amorphous Si3N4, surface groups: 4.3 NH2/nm² + 4.3 NH/nm², reaction N-[C3H7Cl2Si]* + HfCp(NMe2)3 → N-Hf(C5H5)(NMe2)2* + [C3H7Cl2Si]NMe2 (HfCp(NMe2)3 = (cyclopentadienyl)tris(dimethylamido)hafnium) at a full inhibitor layer of trichloro(propyl)silane (bound by Si(nPr)Cl3 + H* → SiC3H7Cl2* + HCl; 2.6 per nm²), lateral cell area 1.16 nm², under 10 Pa of gas by transition-state theory on optB88-vdW//r2SCAN+rVV10 (remark: not checked against measurements; from a constrained structure, not a true saddle; its edge-sharing tetrahedra may be unusually reactive; one patch of a glass that a learned potential made; the slab has a lower form; with estimated vibrations) => log10 of the first-order rate constant for reaction of the adsorbed species, in s⁻¹, at 250 °C -58.9
dangling bond of O3≡Si• type near the SiO2/Si0.75Ge0.25(110) interface (Si0.75Ge0.25 strained to Si), 4.3 Å into the amorphous SiO2 from interface 2, total charge +1, reaction: Si-H + H on an anion → bare Si + H2 by r2SCAN + harmonic transition-state theory (remark: one path at one site in one model; only H's modes are counted; no tunnelling; the same calculation in HSE06 missed its lab check) => hydrogen/deuterium rate ratio of the forward reaction at 125 °C 3.7, hydrogen/deuterium rate ratio of the forward reaction at 400 °C 2.3, deuterium kinetic isotope effect (kH/kD) for the backward reaction at 125 °C 1.9, deuterium kinetic isotope effect (kH/kD) for the backward reaction at 400 °C 1.8
InGaZnO4 (space group P2/m), Mn_Ga center, Ga and Zn ordered in rows, charge 0, spin 2, about Cs symmetry, nucleus: Ga with 5 O at 1.87 to 2.18 Å, 3.33 Å from the atom with the most spin, mean of 2 alike by HSE06 (remark: the isotropic part lacks core polarization) => Fermi contact term for ⁶⁹Ga 11.4 MHz, dipolar hyperfine coupling T(⁶⁹Ga) (A∥ = A_iso + 2T) 0.69 MHz
a single Ir adatom at a close-packed step of Ta(110) by PBEsol => ΔE(terrace → step foot) -0.707 eV
bare (010) surface of NiSi (space group Pnma, b < a and b < c), surface Ni atom (bonded to 4 Si, and to I of the adsorbate; 0.1 Å above the adsorbate-free surface's top heavy atom) beside reacted SiH2I2 (split into SiH2 (on Ni and Si), I (on Ni) and I (on Si)), coverage = 0.89/nm2 by r2SCAN ΔSCF on r2SCAN+rVV10 geometries (remark: its lab check passed, but had no case like this; the thin slab distorts; the surface is metastable, as it has a lower form; its calibration, in a metal, may not carry over; other products may be lower) => Ni 2p3/2 core-level binding energy relative to EF (calibrated against one experimental peak) 852.91 eV
bare TiN(100), reaction [C6H4N3]* + Ru(tmm)(CO)3 → [C6H4N3]Ru(tmm)(CO)2* + CO (Ru(tmm)(CO)3 = tricarbonyl(trimethylenemethane)ruthenium) at a full inhibitor layer of benzotriazole (bound by benzotriazole → C6H4N3* + ½ H2; 5.0 per nm²), 1.78 nm² cell by rev-vdW-DF2//r2SCAN+rVV10 (remark: not checked against measurements; from a constrained structure, not a true saddle; other bonds change too) => TS energy relative to separated reactants 5.94 eV, ΔE‡ (from the adsorbed state) 6.25 eV
aqueous [Zn(NH2OH)(H2O)5]²⁺, octahedral, singlet, ligand bound by 1 amine N, protonated at O on N; ligand, in any protonation state: hydroxylamine by B3LYP-D4/C-PCM with 12 explicit outer waters => mean zinc–amine nitrogen bond length 2.147 Å, average Zn–Ow bond distance 2.161 Å, number of H-bonds donated to outer-shell waters 11, hydrogen-bond number NHB (donor: outer waters, acceptor: solute) 6
product complex of the gas-phase reaction Si(CH3)3(NHSi(CH3)3) + Si(O)(OSiH3)3 → Si(CH2)(CH3)2(NHSi(CH3)3) + Si(OH)(OSiH3)3, doublet; second reactant: a molecular model of a non-bridging oxygen, which is an Si-O radical; surface modeled: silica by ωB97X-D3(BJ) => entropy change from the isolated reactants at 298 K and 1 bar -226.7 J/(mol K), q_Hirshfeld (first reactant fragment) 0.28 e, α minus β electron population on the first reactant's atoms 0.97
CoSi2 (space group Fm-3m), suspended (111)-oriented film, 1.23 nm in thickness,, 12-atomic-layer slab, both surfaces Si-terminated, unrelaxed spacing of 0.77 Å to the subsurface Co layer, ordered Cl adlayer (8.2 atoms/nm²) on the top surface, T = 300 K, transport along [10-1] by RPBE on rescaled r2SCAN geometries (remark: not checked against measurements) => ballistic conductance per unit width G/W 10.9 G₀/nm, ballistic conductance per unit cross-sectional area 0.678 ×10¹⁵ S/m², specific ballistic conductance (G/A) divided by its bulk value 0.866, conductivity relative to bulk at the same constant relaxation time 0.662, G_bal/G_bal,clean along the same crystal direction 0.812
reaction tmeda* → CH3N(CH3)CH2CHN(CH3)CH3* + H* on Al/Co-terminated CoAl(110), tmeda: tetramethylethylenediamine by r2SCAN+rVV10//rev-vdW-DF2 (remark: not checked against measurements; the slab's lower magnetic state isn't used) => reaction energy relative to isolated adsorbed species, without coadsorbate interactions -0.80 eV
rhombohedral YOF, B_F center by r2SCAN with HSE06 band edges (remark: the host's gap may be too narrow) => (2+/+) defect level above the top of the valence band 4.26 eV, (2+/+) defect level below the bottom of the conduction band 2.38 eV, (+/0) defect level above the top of the valence band 4.68 eV, donor ionization energy (+/0) 1.96 eV, (0/2−) defect level above the top of the valence band 5.11 eV, (0/2−) defect level below the bottom of the conduction band 1.53 eV
chlorinated rutile TiO2(110), with 2.6 terminal Cl and 2.6 bridging Cl per nm², etch step *TiCl + HCl(g) → *TiCl-Cl + H (on 1 O) (HCl splitting its H-Cl bond), 1.15 nm² cell by HSE06-D3(BJ)//r2SCAN+rVV10 (remark: not checked against measurements; a higher saddle may lie on the way; includes the strain of a crowded layer; sensitive to the slab's thickness; the saddle covers only a later part of the step) => ΔE‡ relative to the adsorbed state 0.13 eV, TS energy relative to separated reactants -0.56 eV, maximum energy climb along the reaction path, from any state to a later one 0.13 eV
Sn in place of Ti at the head-to-tail 90° domain wall on (101) in tetragonal PbTiO3, charge 0, defect at (0.5, 0.5, 0.5) of the non-polar parent's cell, one defect per 89 Å² of wall by r2SCAN on r2SCAN+rVV10 geometries (remark: not checked against measurements) => E_bind (defect–wall, positive when attractive) 0.156 eV, abs(E_domain 1 − E_domain 2) of the defect 0.000 eV
oxidation by aqueous H2O2 of the Si–H bond in SiGe modeled as a SiH(GeH3)F–H cluster, extra explicit H2O: 3, etchant: 1 mol/L, reaction type: multistep oxidation by ωB97M-V/SMD//B3LYP-D4 (remark: this method missed its lab check; the change with temperature is unreliable) => activation free energy at 80 °C (largest rise from the reactants or any earlier minimum) 113.9 kJ/mol, log10(k_Eyring/s⁻¹) per bond at 80 °C with 1 mol/L etchant -4.0
the reaction chain-C6* → CCCCC* + C* on Si-terminated NiSi2(111), chain-C6: a chain of bare carbon atoms by optB88-vdW//rev-vdW-DF2 (remark: the same calculation in rev-vdW-DF2 missed its lab check; the surface itself rearranges; no saddle, and the path may rise further; the top lies below the separated reactants or products) => activation energy along the proposed path, from the adsorbed reactant 1.68 eV
clean AlN(10-10) surface, etch step ClF3(g) → ClF (on 1 N) + 2 F (each on 1 Al) (ClF3 breaking its Cl-F bond), in-plane cell area of 0.93 nm² by HSE06-D3(BJ)//r2SCAN+rVV10 (remark: not checked against measurements) => reaction energy from separated reactants to product -6.54 eV